Simulation summary

Calculations on a Si atom (in F2Si; bonded to 2 F, and to C and Si of the surface) of reacted SiF2 (turned into CH3F2Si (with CH3 from the slab, on Si)) on silylated SiO2 (α-cristobalite, (101) face) with 2.4 –OSi(CH₃)₃ and 2.4 residual OH per nm² (coverage 0.61 per nm²) with HSE06 ΔSCF on r²SCAN+rVV10 geometries (remark: not checked against measurements; one of several forms of this termination; other products may be lower) yield a core-level Si 2p3/2 binding-energy shift (relative to Si bonded to 2 F in gaseous SiF2) of -3.31 eV.